First-principles data

Crystal; Symmetry; Case; Method; Surface energy σ [J/m²]
Sc2InAlN4; R-3m; (11-20) surface, 6.3 Å film; r2SCAN; 2.24